{"formula": "tetragonal PdMgSrGe₂", "sg": "I-4m2, tetragonal", "xc": "r²SCAN", "absorptive part of the interband relative permittivity at 3 eV": 13, "absorptive part of the interband relative permittivity at 5 eV": 8.7}